Computed values

We ran DFT-r2SCAN on an O atom (bonded to 2 In and 1 Ga at 1.81 to 2.29 Å) in InGaZnO$_{4}$ in the amorphous state (defect-free, quenched sample 3) (remark: such values missed their lab check; a learned potential made the glass) and found that its C_Q (e²qQ/h) of ¹⁷O is 4.42 MHz and its electric field gradient asymmetry parameter is 0.48.
When CH$_{2}$CHCH(ads) → CHCHCH(ads) + H(ads) on Si-terminated tetragonal MoSi$_{2}$(112) is calculated with RPBE//rev-vdW-DF2, the activation energy from the adsorbed reactant is 1.44 eV.
We ran DFT-PBEsol on V on Cu's site at the 1/2⟨110⟩ edge dislocation in cubic Cu (Fm$\bar{3}$m) (Burgers vector 1/2⟨110⟩, line along ⟨112⟩, glide plane (111), one defect per 8.7 Å of line) and found that its distance between V and its closest neighboring atom at the core is 2.47 Å, its Loewdin partial charge of the vanadium atom at the dislocation core is -0.05 e, its m$_{Hirshfeld}$(V) at the dislocation core is 1.47 Bohr magnetons, its distance r from the core center, most stable site is 4.3 Å and its excess Voronoi volume of its most stable site in the clean dislocation core is 5.9 %.
We ran DFT (LDA) on Sr$_{3}$Ti$_{2}$O$_{7}$ in the Ruddlesden-Popper structure ((001) film at 0% biaxial strain, space group I4/mmm) (remark: not checked against measurements) and found that its strain energy with respect to the stress-free structure is 0.0 meV per formula unit and its mean biaxial stress (negative if compressive) is 0.0 GPa.
We ran DFT (LDA) on Mg-doped tetragonal (P42/nmc) Hf$_{0.5}$Zr$_{0.5}$O$_{2}$ with Mg on 3.12% of cation sites and compensating vacancies on 1.56% of O sites (clamped to the polar phase's (111) plane at 0% biaxial strain, in its own lowest orientation, one quasi-random Zr16Hf15MgO63 cell) (remark: not checked against measurements) and found that its average high-frequency dielectric constant ε$_{∞}$ is 5.33.
When monoclinic HfO$_{2}$ of space group P21/c doped with Y (6.25% of cation sites) and Gd (6.25% of cation sites), compensated by vacancies on 3.12% of O sites (stress-free, one quasi-random Hf28Y2Gd2O62 cell) is calculated with DFT (LDA), the ε$_{r}$^S (static, mean) is 17.3, the smallest eigenvalue of the static ε$_{r}$ tensor at zero strain change is 14.9, the intermediate principal value of the clamped static dielectric tensor is 17.7 and the largest principal static relative permittivity ε^S is 19.3.
We ran transition-state theory on rev-vdW-DF2//r2SCAN+rVV10 on the reaction SiH3(NiPr2) → SiH3* + NiPr2* (SiH3(NiPr2) = (diisopropylamino)silane) at a full inhibitor layer of butanethiol (bound by BuSH → C4H9S* + ½ H2; 5.9 per nm²), less one molecule per cell, on bare molybdenum(110) (1.54 nm² cell, gas at 10 Pa) (remark: not checked against measurements; from a constrained structure, not a true saddle; the inhibitors move aside, over an unknown barrier; with estimated vibrations) and found that its log10 k$_{fwd}$ (k$_{fwd}$ in s⁻¹, adsorbed reactant) at 250 °C is -14.0.
When TiO$_{2}$ in the rutile structure with Y on 2 of the Ti sites and 1 O site left vacant in 8 formula units (lowest arrangement found, (101) film clamped to the lattice of IrO2, space group P1) is calculated with r2SCAN+rVV10 (remark: not checked against measurements; the rutile cell is partly reconstructed), the ECoN(Y) is 6.7, the max. Y displacement from ideal site is 0.52 Å and the max. O displacement from ideal site is 0.79 Å.
We ran r2SCAN + harmonic transition-state theory on an N dangling bond (backed by two Si) near the interface of Si3N4 on Si(001) (0.1 Å into the Si from interface 2, total charge 0, reaction: N• + H2 → N-H + H) (remark: one path at one site in one model; the released atom ends up bonded, not free; only H's modes are counted, with one too many at the saddle; no tunnelling; not checked against measurements) and found that its forward H/D kinetic isotope effect at 125 °C is 1.2 and its forward H/D kinetic isotope effect at 400 °C is 1.2.
We ran r2SCAN + T-matrix and Boltzmann transport on a P-for-O substitution in wurtzite BeO (P6$_{3}$mc) (charge -1, no free-carrier scattering, averaged over directions) (remark: this method missed its lab check on dopants that give free carriers; the defect's scattering is probably a little low; the change in the bonds probably reaches beyond the atoms calculated) and found that its κ$_{L}$ at 300 K with 1 × 10¹⁷ defects/cm³ is 353 W m⁻¹ K⁻¹, its phononic thermal conductivity at 300 K with 1 × 10¹⁸ defects per cubic centimeter is 348 W m⁻¹ K⁻¹, its lattice heat conductivity for 1 × 10¹⁹ defects per cubic centimeter at 300 K is 310 W m⁻¹ K⁻¹, its lattice thermal conductivity κ$_{L}$ (300 K, 1e20 defects/cm³) is 175 W m⁻¹ K⁻¹ and its phonon heat conductivity for 1 × 10²¹ defects per cubic centimeter at 300 K is 64.4 W m⁻¹ K⁻¹.
We ran ωB97M-V without VV10//ωB97X-D3(BJ) on gaseous Mo(C2Me2)(CO)4 (name: (2-butyne)tetracarbonylmolybdenum) (remark: not checked against measurements) and found that its orientationally averaged static electronic polarizability is 23.3 Å³.
We ran transition-state theory on r2SCAN+rVV10 on the reaction Ru(EtCp)2 → C14H17Ru* + H* (by C-H scission, on the surface's metal atoms; Ru(EtCp)2 = bis(ethylcyclopentadienyl)ruthenium) at a full inhibitor layer of hexanethiol (bound by HexSH → C6H13S* + ½ H2; 5.6 per nm²) on pristine (100) surface of TiN (1.78 nm² cell, gas at 10 Pa) (remark: not checked against measurements; from a constrained structure, not a true saddle; with estimated vibrations) and found that its log10 of the reactive sticking probability at 250 °C is -67.0.
When cubic C (Fd$\bar{3}$m) (in compression along [100], other stresses relaxed) is calculated with DFT-r2SCAN, the strain energy at 12% compressive strain is 295.0 meV atom⁻¹, the strain energy at 14% compressive strain is 404.4 meV atom⁻¹, the strain energy at 16% compressive strain is 530.9 meV atom⁻¹, the strain energy at 18% compressive strain is 673.0 meV atom⁻¹, the strain energy at 20% compressive strain is 829.1 meV atom⁻¹ and the strain energy at 22% compressive strain is 997.6 meV atom⁻¹.
We ran ωB97M-V//ωB97X-D3(BJ) on the gas-phase dissociative ionization e⁻ + B(NH3) → B⁺ + NH3 + 2 e⁻ (remark: not checked against measurements; the neutral has a lower form) and found that its 0 K thermochemical threshold energy is 8.79 eV.
We ran r2SCAN ΔSCF on r2SCAN+rVV10 geometries on an N atom (bonded to 2 C and Ta; N-C 1.45 to 1.46 Å, N-Ta 1.98 Å) of intact adsorbed Ta(NMe2)5 on (2×1)-reconstructed Si(100) surface with one Si–OH and one Si–H per dimer, all Si–OH on the same side of the row (coverage 0.85 per nm²) (remark: not checked against measurements) and found that its core-level N 1s binding-energy shift (relative to N bonded to 2 C and Ta in gaseous Ta(NMe2)5, 1.45, 1.45 and 1.98 Å from its heavy neighbours) is -0.65 eV, its initial-state part of the N 1s shift (relative to N bonded to 2 C and Ta in gaseous Ta(NMe2)5, 1.45, 1.45 and 1.98 Å from its heavy neighbours) is 0.34 eV and its final-state (screening) part of the N 1s shift (relative to N bonded to 2 C and Ta in gaseous Ta(NMe2)5, 1.45, 1.45 and 1.98 Å from its heavy neighbours) is -0.99 eV.
We ran DFT-r2SCAN on a Zn atom (bonded to 4 O; to 5 O without the defect; 2.20 Å from the defect) at an O vacancy (charge +2; the missing O was bonded to 1 In and 3 Zn; nearest metals Zn at 2.2 Å, In at 2.3 Å, Zn at 2.5 Å, Zn at 2.5 Å and Zn at 3.4 Å) in amorphous multicomponent oxide with In, Ga and Zn cations in a mole ratio of 3:1:2 (remark: not checked against measurements; a learned potential made the glass; without the cell's charged background, about 0.2 eV higher per unit of positive charge; with the core hole its sign may differ) and found that its initial-state contribution to the Zn 1s binding energy shift from the average over Zn atoms in the defect-free film is 0.62 eV and its initial-state ΔBE(Zn 1s) vs. the same atom without the defect is 0.79 eV.
We ran ωB97X-D3(BJ) on gaseous CaMe2⁺ (doublet, cation of: dimethylcalcium) and found that its length of the shortest bond between central Ca and ligand C is 2.271 Å, its longest centre–ligand distance r$_{max}$(Ca–C) is 2.698 Å and its θ_C-Ca-C is 104 degrees.
When B2 ScPd (r2SCAN structure) is calculated with LAK + Boltzmann transport with a constant relaxation time (remark: the same calculation in r2SCAN missed its lab check on Hall coefficients for a constant mean free path), the ordinary Hall effect (OHE) coefficient at 295 K (weak field, negative for electrons) is -0.307 ×10⁻¹⁰ m³/C.
We ran DFT-HSE06 on a Cu-for-In substitution in bixbyite In$_{2}$O$_{3}$ (Ia$\bar{3}$) (on the In site with 6 O neighbours at a mean 2.18 Å, net spin 3 μB at charge +1 and 2 μB at charge 0) (remark: the spin is unsure; the host also self-traps holes; such energies were too low in their lab check) and found that its optical ionization energy (vertical) for hole detrapping from charge +1 is 1.35 eV.
We ran scalar-relativistic LDA on an isolated system of one neutral boron atom and one neutral tantalum atom (lowest electronic state found, spin-unrestricted) (remark: unlike r2SCAN's) and found that its number of unpaired electrons (n$_{α}$ − n$_{β}$) at r = 0.25 Å is 2, its number of unpaired electrons (n$_{α}$ − n$_{β}$) at r = 0.3 Å is 2, its number of unpaired electrons (n$_{α}$ − n$_{β}$) at r = 0.35 Å is 2, its number of unpaired electrons (n$_{α}$ − n$_{β}$) at r = 0.7 Å is 2, its number of unpaired electrons (n$_{α}$ − n$_{β}$) at r = 0.8 Å is 2 and its number of unpaired electrons (n$_{α}$ − n$_{β}$) at r = 1.3 Å is 0.00.
We ran CCSD(T)//PBE0-D3(BJ) on the gas-phase reaction SbH2(OiPr) → SbH3 + Me2CO (remark: not checked against measurements) and found that its enthalpy of activation at 298 K (one step) is 220.6 kJ mol⁻¹.
We ran r2SCAN with HSE06 band edges on an In-for-Hf substitution in triclinic HfZrO$_{4}$ (P$\bar{1}$) (an ordered alloy, in the growth that favours it most, with chemical potentials relative to the elements of -2.98 eV for In and -9.21 eV for Hf) (remark: not checked against measurements) and found that its defect formation energy of the +1 charge state for E$_{F}$ at the valence band edge is 1.46 eV, its defect formation energy of the -1 charge state for E$_{F}$ at the valence band edge is 2.89 eV and its formation energy for E$_{F}$ in the middle of the band gap is 0.20 eV.
When orthorhombic Pd$_{5}$Ga$_{3}$ (Pbam) (r2SCAN structure, axes c < a < b) is calculated with r2SCAN + Boltzmann transport with a constant mean free path (remark: this method missed its lab check; a component's sign depends on the scattering that is assumed), the 295 K ordinary Hall coeff. (low field, B along a, − for electrons, + for holes) is -2.37 ×10⁻¹⁰ m³/C, the low-field Hall coefficient R$_{0}$ for H ∥ b at T = 295 K is -4.59 ×10⁻¹⁰ m³/C, the low-field ordinary Hall coefficient R$_{H}$ at 295 K for B ∥ c is -3.70 ×10⁻¹⁰ m³/C and the direction-averaged ordinary low-field Hall coefficient R$_{H}$ at 295 K (negative for electrons) is -3.55 ×10⁻¹⁰ m³/C.
When Mo substituting for one Si atom at a depth of 6.1 Å in Si-terminated CoSi$_{2}$(111) is calculated with BEEF-vdW on rescaled rev-vdW-DF2 geometries (remark: the same calculation in rev-vdW-DF2 missed its lab check on pure metals; the thin clean slab is slightly more stable with its upper planes slid), the substitution energy of Mo for Si relative to bulk Mo and bulk Si is 0.57 eV.
When the gas-phase dissociation Zn(dmae)2 → Zn(dmae) + dmae (dmae: 2-dimethylaminoethoxo) is calculated with B2GP-PLYP-D3(BJ)//ωB97X-D3(BJ) (remark: not checked against measurements), the bond strength (BDE, 0 K) is 4.38 eV.
We ran HSE06 on r2SCAN geometries on the coherent twin boundary on (111) in InP (F-43m) (a rotation twin, under 2% tensile biaxial strain in the plane) (remark: not checked against measurements) and found that its fault energy per unit area is 11.0 mJ/m².
When substitutional F on the O site at the 180° domain wall lying in the (100) plane of tetragonal PbTiO$_{3}$ (with a and b clamped to SrTiO3, charge +1, defect at (0.5, 0, 0.5) of the non-polar parent's cell, one defect per 65 Å² of wall) is calculated with r2SCAN+rVV10, the distance from F to its nearest bonded neighbor at the lowest-energy domain-wall site is 2.04 Å, the Bader atomic charge of F in the minimum-energy configuration at the domain wall is -0.81 e, the d$_{min}$(F) in the preferred domain is 2.07 Å and the AIM charge of F (Bader partitioning) in the domain of lowest energy is -0.81 e.
We ran LAK on r2SCAN geometries on a Zn atom (bonded to 5 O at 1.86 to 2.31 Å) in amorphous multicomponent oxide with In, Ga and Zn cations in a mole ratio of 1:2:1 (defect-free, quenched sample 1) (remark: such values missed their lab check; a learned potential made the glass) and found that its ⁶⁷Zn quadrupole coupling C_Q (eQV_zz/h) is -27.5 MHz.
When Si on N's site next to interstitial H in beta-Si3N4 (P63/m) (charge -1, spin 1/2, on the N site with 3 Si at a mean 1.74 Å, about C1 symmetry, nucleus: Si with 3 N at 1.71 to 1.79 Å and 1 Si at 2.14 Å, 2.14 Å from the atom with the most spin) is calculated with DFT-HSE06 (remark: this charge is never the stable one; the isotropic part lacks core polarization), the A$_{iso}$(²⁹Si) is 23.5 MHz and the anisotropic HF interaction constant b for ²⁹Si (defined by A∥ = a + 2b) is -2.33 MHz.
When tetragonal Rh$_{3}$P$_{2}$ (P$\bar{4}$m2) (r2SCAN structure) is calculated with DFT-HSE06 (remark: the lattice has imaginary phonons at 295 K in one or more functionals), the resistivity–mean free path product for transport along a, constant-λ approximation is 16.7 ×10⁻¹⁶ Ω m², the ρλ along the c axis at constant λ is 14.6 ×10⁻¹⁶ Ω m² and the resistivity scaling figure of merit ρλ (constant-λ approximation, from orientation-averaged σ) is 15.9 ×10⁻¹⁶ Ω m².
When substitutional Mo at a site 2.3 Å below the Ru(10$\bar{1}$1) surface is calculated with rev-vdW-DF2, the vertical offset of Mo above the highest atoms of the clean substrate is -2.24 Å, the shift of Mo from its lattice site is 0.04 Å, the d$_{min}$(Mo–Ru) is 2.53 Å, the Bader charge on Mo is 0.81 e and the maximum host-atom displacement is 0.04 Å.
We ran LAK on r2SCAN geometries on an O atom (bonded to 1 In, 1 Ga and 1 Zn; 2.84 Å from the defect) at an O vacancy holding two H (charge 0; as two H on metals; the missing O was bonded to 2 In and 1 Zn; nearest metals In at 2.0 Å, Zn at 2.3 Å, In at 2.4 Å, Ga at 2.8 Å and Ga at 3.4 Å) in amorphous multicomponent oxide with In, Ga and Zn cations in a mole ratio of 3:2:1 (remark: such values missed their lab check; a learned potential made the glass) and found that its C_Q (e²qQ/h) of ¹⁷O is 4.02 MHz.